Computed values

Crystal	Space group	Theory	Remark	Result
MoRu11	R32	PET-OMAD-S (machine-learned potential)	-	C44 163.7 GPa
Mg2Cd2S3Te	P3m1, trigonal	MACE-MPA-0 (machine-learned potential)	-	C44 13.21 GPa; Poisson's ratio (Voigt–Reuss–Hill average) 0.356; polycrystalline P-wave velocity 4.099 km/s; polycrystalline transverse sound velocity 1.940 km/s; elastic Debye temperature θD 216.6 K
AlGa4InN6	P3m1, trigonal	PET-MAD-S 1.6 (machine-learned potential)	-	C44 80.07 GPa
HgCa2Sb	Fm-3m, cubic	LDA	-	C44 31.06 GPa; Poisson's ratio (Voigt–Reuss–Hill average) 0.353; polycrystalline P-wave velocity 3.347 km/s; polycrystalline transverse sound velocity 1.595 km/s; elastic Debye temperature θD 182.1 K
MoVC2	R-3m	PET-OMat-S (machine-learned potential)	-	C44 202.9 GPa; Poisson's ratio (Voigt–Reuss–Hill average) 0.237; polycrystalline P-wave velocity 8.537 km/s; polycrystalline transverse sound velocity 5.012 km/s; elastic Debye temperature θD 775.4 K
VGaRb4F12	P-3m1, trigonal	PET-MAD-S 1.6 (machine-learned potential)	-	C44 8.61 GPa
silver subfluoride (Ag2F)	P-3m1, trigonal	PET-OMat-S (machine-learned potential)	-	C44 12.73 GPa; Poisson's ratio (Voigt–Reuss–Hill average) 0.389; polycrystalline P-wave velocity 3.532 km/s; polycrystalline transverse sound velocity 1.503 km/s; elastic Debye temperature θD 203.0 K
Li3Fe3PtO8	R-3m	PET-OMat-S (machine-learned potential)	not the ground state	C44 23.63 GPa; Poisson's ratio (Voigt–Reuss–Hill average) 0.297; polycrystalline P-wave velocity 5.466 km/s; polycrystalline transverse sound velocity 2.937 km/s; elastic Debye temperature θD 448.3 K